Cs2LaReN4 (I-4) / HSE06 / ρ: 5.729 g/cc / mean NN distance: 2.240 Å / lattice parameter a: 6.474 Å / c-axis lattice parameter: 8.947 Å / average distance d_avg from Cs to the 4 nearest atoms: 3.243 Å
cubic TiRhNi4 (F-43m) / SOGGA / cell volume per atom: 11.5 Å³/atom
rhombohedral ZrTiSe2H2Br2 (R3m), periodic 1/1 multilayer / rev-vdW-DF2 / conduction-band effective mass: 1.43 m0
NbWIr6 (P-6m2), 1 + 1 superlattice / PBEsol+DMFT / theoretical energy band gap: 0.00 eV